Simulation summary

formula; space group; system; theory; remark; result
austinite (CaZn(AsO4)(OH)); -; -; r2SCAN; -; magnetic moment per atom 0.00 Bohr magnetons per atom
Er4 Lu3 Pd4; I4/mmm; -; r2SCAN; -; V/N 23.0 Å³ per atom
K1 La3 Pd2 Te3; P-3m1; -; r2SCAN+rVV10; -; "modulus of elasticity in shear 16 GPa; Young's modulus (Y) 42 GPa"
Ni1 Pd2 Si3; Pnma; -; r2SCAN; -; bulk modulus B 170 GPa
Be2SnO4; R-3; -; the study of doping limits (r2SCAN, against HSE06's band edges); -; "p-type doping limit relative to the valence band maximum 1.18 eV; n-type doping limit below the CBM 0.12 eV"
Al1 La2 Mg16; R3m; -; r2SCAN; -; bulk modulus B 41 GPa
NaLiHgSiS4; I-4; (001) surface; r2SCAN+rVV10; "from the mean of two faces 1.4 eV apart; about 0.5 eV more on a face of like energy"; "semi-local DFT ionization potential (IP) 5.82 eV; EA (semi-local DFT) 3.23 eV"
Cs3 K1 O4 S1 Te1; R3m; -; HSE06; -; "calculated lowest direct bandgap 3.06 eV; theoretical density 3.23 g/cc; E_hull (compound itself excluded from the hull) 29 meV atom⁻¹"